| Formula | Space group | System | Functional | Remark | Result |
|---|---|---|---|---|---|
| Sn4CoMn | I422 | - | GGA-PBEsol | - | net spin moment 0.42 Bohr magnetons per atom |
| La3NTeSe (110) | P2_1/m | 11.4 Å thick film | DFT-LDA | - | work function φ 2.95 eV |
| Zr6GeSb2 (10-10) | P-62m | 6.5 Å thick film | r²SCAN | - | work function φ 3.73 eV |
| Hf2Sn | I4/mmm | (001) surface, 4.8 Å film | vdW-DF-C09 | doubtful: it includes the strain energy of another functional's geometry | surface energy γ 2.78 J m-2 |
| AlSi2O6 | C222 | neutral H at an interstitial site (H_i), periodic cell with 36 atoms | r²SCAN | - | largest displacement magnitude among host-lattice atoms 0.357 Å |
| Al3InAu2 | P-4m2 | Mg substitutional on In (Mg_In), 1/4 substitution | vdW-DF3-opt2 | - | average DOS within approximately ±0.4 eV of the Fermi level 0.304 states/eV per atom |
| RuB | - | (11-20)-cut slab, thickness: approx. 7 Å | GGA-PBEsol | - | work function φ 4.43 eV |
| Sn3Si4C3 | Cm | - | HISS | - | average DOS within approximately ±0.4 eV of the Fermi level 0.130 states/eV per atom |